Calculated properties

[DD-PBE0 on HSE06 geometries] α-quartz SiO₂, C-for-Si substitution neighboring a S-for-O substitution, charge -1, spin 1/2, about C1 symmetry, nucleus: S with 1 Si at 1.97 Å, part of the defect, 3.05 Å from the atom with the most spin (remark: a lower, rearranged state exists): ³³S nuclear quadrupole coupling constant = -17.4 MHz, ∫(ρ↑ − ρ↓) dV over the atom's Voronoi cell = 0.003 electrons
[DD-PBE0 on HSE06 geometries] 4H-SiC, C-on-Si antisite defect neighboring a S-for-C substitution, 4H polytype, charge +1, spin 1/2, on the hexagonal site of C and the quasi-cubic site of Si, about Cs symmetry, nucleus: S with 3 Si at 2.13 to 2.15 Å, part of the defect, 2.45 Å from the atom with the most spin: ³³S nuclear quadrupole coupling constant = 14.9 MHz, ∫(ρ↑ − ρ↓) dV over the atom's Voronoi cell = 0.042 electrons